Calculated properties

According to HSE06, Rh4Sb4SeS3 in R3 has a volume of 18.6 Å³ per atom.